{"compound": "beta-Si₃N₄", "space_group": "P6₃/m, no. 176", "system": "Ag diffusing interstitially, path: the lowest for long-range travel along one line, charge 0", "method": "r2SCAN", "remark": "the supercell may bias an open shell's anisotropy; not checked against measurements", "slope of the migration barrier with tensile biaxial strain in the (001) plane [meV/%]": -11, "slope of the migration barrier with tensile strain under uniaxial stress along [100] [meV/%]": -3}
{"compound": "amorphous Si₄₄O₆₆ cell representing SiOₓ at x = 1.5", "system": "reaction Si-O + HF → Si-F + H-O of one molecule with one Si-O bond, a 1.63 Å bond chosen as representative, in a 137° Si–O–Si bridge, with 3 O and 1 Si on the attacked Si and 2 Si on the leaving O", "method": "r2SCAN on r2SCAN+rVV10 geometries", "remark": "not checked against measurements; the glass is a bond-switching model", "energy of the molecule beside the bond before it reacts (relative to the free gas and the empty glass) [eV]": -0.43}